First-principles data

free-standing (001) slab of tetragonal (P42/nmc) Hf0.5Zr0.5O2 with 6 cation layers, indices based on a 3.6 × 3.6 × 5.2 Å unit cell, alternating Hf/Zr layers, 1 substitution(s) of 2 F for one O per 26 Å² on each side by r²SCAN on r²SCAN+rVV10 geometries (remark: not checked against measurements) -> bulk energy difference ΔE, parent phase minus monoclinic (P21/c) phase 113.7 meV per cation
a free-standing (111) film of 5 cation layers cut from non-polar orthorhombic (Pbcn) ZrO2, indexed on a 5.0 × 5.6 × 5.2 Å cell, with 2 × (O replaced by NH) on each face per 48 Å² cell by r²SCAN+rVV10 (remark: not checked against measurements) -> bulk energy difference ΔE, parent phase minus monoclinic (P21/c) phase 142.5 meV per cation
freestanding HfO2 membrane with (011) faces and 8 cation layers, derived from the polar oIII polymorph (Pca2_1), P ∥ c, 2 × (O → 2 F) per face, 37 Å² cell by PBEsol on r²SCAN+rVV10 geometries (remark: not checked against measurements) -> bulk energy difference ΔE, parent phase minus monoclinic (P21/c) phase 60.0 meV per cation, vacuum level difference between the polar faces (positive minus negative) -1.74 eV